Calculated properties

1. PH<sub>3</sub>/AlN(0001) with OH and H<sub>2</sub>O on the top-layer Al atoms in a 3:1 ratio, coverage 1.00 per nm², intact: rev-vdW-DF2//r2SCAN+rVV10 (remark: not checked against measurements; the slab has an unscreened polarization field; the surface is metastable, as it has a lower form) adsorption energy, defined as E(adsorbate/surface) − E(surface) − E(free adsorbate) -0.23 eV
2. monoclinic HfO<sub>2</sub>, O-site vacancy adjacent to a S substitutional on O, on the O site with 3 Hf neighbours at a mean 2.08 Å and the O site with 3 Hf neighbours at a mean 2.08 Å, net spin 1 μB at charge +3 and 0 μB at charge +2, in a metastable form at charge +2: HSE06 hybrid DFT (remark: it has rearranged away from the named sites; one charge is never the lowest (negative U); the host also self-traps holes; such barriers missed their lab check, and real ones can be far lower) ΔE<sub>b</sub> for hole capture, q = +2 (classical, from potential energy curves along the configuration coordinate) 0.00 eV, activation barrier for capture of a hole at charge +2, Marcus model 0.00 eV
3. ZnF2 adsorbed on Pt(111): detailed balance with unit sticking on optB88-vdW//rev-vdW-DF2 (remark: the same calculation in rev-vdW-DF2 missed its lab check on binding energies) log10 of the desorption rate constant in s⁻¹ at 200 °C 3.3, log10 of the desorption rate constant in s⁻¹ at 300 °C 5.2, log10 of the desorption rate constant in s⁻¹ at 400 °C 6.6
4. Al(C<sub>2</sub>H<sub>5</sub>)<sub>3</sub>* → Al(C<sub>2</sub>H<sub>5</sub>)<sub>2</sub>* + C<sub>2</sub>H<sub>5</sub>* step on a mixed Al/Ir-terminated IrAl(110) slab carrying 6.8 co-adsorbed Cl per nm², 1.02 nm² cell: rev-vdW-DF2 (remark: the saddle is mainly another motion than the bond's breaking) d(Al–C) at the transition state for the bond being cleaved 3.43 Å, transition-state imaginary-mode wavenumber with immobile slab atoms, sign dropped 16 cm^-1, net QTAIM charge on the adsorbate in the transition state 0.64 e, ZPE correction to the forward barrier -0.01 eV
5. an O vacancy near the interface of Al2O3 on Ge(001), 6.0 Å into the amorphous Al2O3 from interface 1, the upper (001) face of Ge against Al2O3, at a site bonded to 3 Al: TASK (remark: one site in one model; one charge is only metastable; includes a wider rearrangement of the stack; the same calculation in HSE06 missed its lab check) thermodynamic charge-state transition energy (+1/0) from the top of the germanium valence band 1.30 eV
6. interstitial hydrogen close to the interface between Si<sub>3</sub>N<sub>4</sub> and GaN(1-100), 5.8 Å into the GaN from interface 2, bonded to 1 Ga + 1 N at charge +1, bonded to 3 Ga at charge -1: HSE06 hybrid DFT (remark: one site in one model; this method missed its lab check) thermodynamic charge-state transition energy (+1/-1) from the valence band top of GaN 2.79 eV, distance below the GaN CBM of the Fermi level at which charge states +1 and -1 have equal formation energy 0.42 eV, ε(+1/-1) − E<sub>VBM</sub>, a-Si<sub>3</sub>N<sub>4</sub> 1.83 eV, conduction band minimum of amorphous Si<sub>3</sub>N<sub>4</sub> minus the (+1/-1) charge transition level 2.62 eV
7. TiN (space group Fm-3m), A step (close-packed, with a square microfacet) on the Ti-ended (111) surface, unreconstructed, one layer high, from the vicinal (112) surface with terraces 6.9 Å wide, lowest-energy edge termination in PBEsol at midway chemical potentials, whose least coordinated atom is N with 3 neighbours, with 1.3 more N atoms per period than the crystal and its terraces would have: DFT (PBEsol) (remark: the same calculation in r2SCAN+rVV10 missed its lab check; the unreconstructed terrace may be unstable against steps) ledge energy per edge period with μ at the mean of its pure-element bounds -671 meV, step line energy at the midpoint of the chemical potential range bounded by the pure elements -225.2 meV/Å, ledge energy per edge period in equilibrium with a pure titanium reservoir 1921 meV, ledge energy per edge period in equilibrium with a pure nitrogen reservoir -3262 meV
8. 4H-SiC, O at an interstitial site adjacent to a Si antisite on the C site, 4H polytype, charge 0, on the C site with 4 Si at 1.89 Å, atom: C with 4 Si at 1.80 to 1.95 Å and 1 O at 2.30 Å, 2.3 Å from the defect: HSE06 ΔSCF on r2SCAN geometries (remark: such values missed their lab check) C 1s core-level shift relative to the same site in the perfect crystal -0.48 eV, C 1s XPS chemical shift vs. the mean of all carbon sites in the defect-free crystal -0.50 eV
9. the reaction Ti(CH3)Cl3* → Ti(CH2)Cl3* + H* on Si-terminated C54-TiSi2(111) precovered with 8.8 CH3 per nm², 1.36 nm² cell: optB88-vdW//rev-vdW-DF2 (remark: the same calculation in rev-vdW-DF2 missed its lab check on clean surfaces' barriers; the surface itself rearranges; an adsorbed state may be short-lived; it may split as it lands; the layer rearranges into a higher form than its reference, and a lower one may exist; may include a further rebuilding of the surface) barrier height from the adsorbed reactant to the transition state 2.33 eV
10. the reaction NH3* → NH2* + H* on Ru(0001) precovered with 1.3 hfac per nm², 1.59 nm² cell, hfac: hexafluoroacetylacetonate: r2SCAN+rVV10//rev-vdW-DF2 (remark: the same calculation in rev-vdW-DF2 missed its lab check on clean surfaces' barriers; any barrier to entering the layer is left out) transition-state energy referenced to the vapour-phase reactant -0.10 eV
11. wurtzite GaN (space group P63mc), interstitial Mo, charge +2, spin 1, about Cs symmetry, nucleus: Mo with 6 N at 2.08 to 2.43 Å and 5 Ga at 2.31 to 2.69 Å, part of the defect and with the most spin: PBEsol on HSE06 geometries (remark: transition-metal guests' couplings missed their lab check; the orbital term is left out, and may be large) ⁹⁵Mo Fermi contact coupling 51.9 MHz, anisotropic ⁹⁵Mo hyperfine constant b (A∥ = a + 2b) -10.9 MHz
12. quartz-type GeO<sub>2</sub>, Ti substitutional on Ge, charge +1, spin 1/2, about C1 symmetry, nucleus: Ti with 4 O at 1.76 to 1.99 Å, part of the defect, 1.99 Å from the atom with the most spin: r2SCAN on HSE06 geometries (remark: transition-metal guests' couplings missed their lab check; a lower, rearranged state exists; much of the isotropic part may be the PAW potential's error; the orbital term is left out, and may be large; in a test radical the isotropic part was over 25% off the all-electron value) isotropic part of the ⁴⁷Ti hyperfine tensor 9.16 MHz
13. zinc-blende GaSb (space group F-43m), Sb on Ga's site, in its lowest form at each charge: r2SCAN meta-GGA (remark: not checked against measurements) Ω<sub>rel</sub> at q = 0 25.5 Å³, dE_f/dε for biaxial strain in the (001) plane, tension positive, q = 0 -98 meV/%, ∂E<sub>form</sub>/∂ε for [110] uniaxial loading with free lateral relaxation, tensile strain positive, charge 0 -48 meV/%
14. initially clean diamond(100)-(2×1) with symmetric dimers after adsorption of 7.9 Cl atoms per nm², removal of one surface atom as CCl(g), 1.01 nm² cell: RPBE//r2SCAN+rVV10 (remark: not checked against measurements; an upper bound; its electronic state is in doubt; r2SCAN+rVV10's magnetism here may be an artefact) energy required for removal at the least strongly held site found, any ligands being taken from the surface 6.88 eV
15. BAs (space group F-43m), interstitial lithium at a coherent (111) twin boundary, a rotation twin, charge +1, relative to its lowest site in the bulk on the polar fault's lower-energy side: r2SCAN (VASP) (remark: not checked against measurements; uncertain by about 0.005 eV from the potential step across the fault) relative defect energy ΔE at a site neighbouring 3 B, 0.2 Å from the fault mid-plane on the anion-face side 0.059 eV, site energy at 2.4 Å from the fault center toward the anion face, next to 4 As and 6 B 0.861 eV, site energy E<sub>site</sub> for a position adjacent to 4 B and offset 2.4 Å from the middle of the fault toward the cation-polar face 0.015 eV, E<sub>site</sub> (3.1 Å from the fault midplane toward the cation face, neighbors: 4 As + 6 B) 0.883 eV, relative defect energy ΔE at a site neighbouring 4 B, 3.1 Å from the fault mid-plane on the anion-face side -0.001 eV, site energy E<sub>site</sub> for a position adjacent to 4 B and offset 5.2 Å from the middle of the fault toward the cation-polar face 0.028 eV
16. HfSiO4 (space group I41/amd), Si on Hf's site next to a vacancy of O, charge -2, atom: Si with 3 O at 1.89 to 2.02 Å, part of the defect: r2SCAN meta-GGA ground-state partial charge on silicon from Bader analysis 1.71 e, Si Bader charge variation ΔQ with respect to the perfect lattice -1.48 e